{"compound": "a-InGaZnO (In:Ga:Zn = 1:2:1)", "system": "O atom (bonded to 2 In and 1 Ga; 3.38 Å from the defect) at interstitial H (charge -1; as H on metal; nearest metals In at 1.8 Å, In at 2.6 Å, In at 3.2 Å, In at 3.4 Å and Ga at 3.4 Å)", "method": "LAK on r2SCAN geometries", "remark": "such values missed their lab check; a learned potential made the glass; usually not the lowest form at this charge", "quadrupole coupling C_Q of ¹⁷O [MHz]": 4.74}
{"compound": "Si0.5Ge0.5(100)-2×1 surface with one hydrogen atom bonded to each end of every dimer", "system": "reaction Ge-H* + SiMe3(NMe2) → Ge-SiMe3* + HNMe2 (SiMe3(NMe2) = (dimethylamino)trimethylsilane), cell footprint 1.22 nm²", "method": "rev-vdW-DF2//r2SCAN+rVV10", "remark": "r2SCAN+rVV10 missed its lab check on barriers; one random arrangement of the alloy", "activation barrier (from the adsorbed state) [eV]": 0.81, "transition-state energy (relative to the separated reactants) [eV]": 0.35}
{"compound": "2H-tungsten disulfide", "space_group": "P6_3/mmc, hexagonal", "system": "W-site Mn", "method": "DD-RSH-CAM", "remark": "this method missed its lab check", "highest stable charge [e]": 0.00}
{"compound": "OH⁻ attack on a Sn(OH)3-OSn(OH)3 cluster representing SnO2 with Sn–O bond rupture in aqueous medium", "system": "no further explicit waters, etchant at 1 mol/L, hydrolysis", "method": "PBE0-D3(BJ)/SMD//B3LYP-D4", "remark": "this method missed its lab check; includes the metal's uptake of water; the metal may hold too few waters; with so few waters the separated reactants lie too high, so the etchant seems too reactive; forms with a further bridge, which can be much lower, were left out", "Gibbs energy of the reactant complex relative to the separated reactants (25 °C) [kJ/mol]": -118.9, "Gibbs energy of the transition state relative to the separated reactants (Sn-O breaks, 25 °C) [kJ/mol]": -27.7, "Gibbs energy of the product complex relative to the separated reactants (25 °C) [kJ/mol]": -43.5}
{"compound": "scandium-doped wurtzite AlN (33.3% of cation sites)", "system": "(0001) film biaxially strained by +3%, one Al32Sc16N48 SQS, P reversal in 48 f.u., lowest path found, path unconstrained", "method": "r2SCAN+rVV10", "volume per cation site (at the transition state) [Å³]": 22.96, "c/a ratio (at the transition state)": 1.398, "calculated band gap (at the transition state) [eV]": 2.4}
{"compound": "w-aluminum nitride", "system": "antisite Al on the N sublattice, charge 0, spin 1, about C3v symmetry, nucleus: Al with 4 Al at 2.29 to 2.33 Å, part of the defect and with the most spin", "method": "r2SCAN on HSE06 geometries", "remark": "the isotropic part lacks core polarization", "isotropic ²⁷Al hyperfine coupling a [MHz]": 9.07, "axial ²⁷Al hyperfine coupling b (A∥ = a + 2b) [MHz]": -31.3}
{"compound": "Mg + Tc system (two neutral atoms in free space)", "system": "lowest electronic state found, head-on collision, vs. center-of-mass energy", "method": "scalar-relativistic ωB97M-V", "remark": "not checked against measurements", "distance of closest approach (at 1000 eV) [Å]": 0.503, "distance of closest approach (at 3000 eV) [Å]": 0.3321}
{"compound": "acetylacetone (enol) adsorbed on hydroxylated β-Ga2O3(010), with 5.8 terminal OH and 5.8 bridging OH per nm²", "system": "coverage 0.73 per nm², reacted: split into C5H7O2 (on Ga) and H (on O), 1 O-H bond opened", "method": "ωB97M-V//r2SCAN+rVV10", "remark": "not checked against measurements; other products may be lower", "reactive adsorption energy from the gas (negative if exothermic) [eV]": -1.26}